Computed values

Task: estimate the r²SCAN result for orthorhombic Ni3Ta (+2% strain along [100], no Poisson relaxation).
Answer: calculated electronic band gap 0.0 eV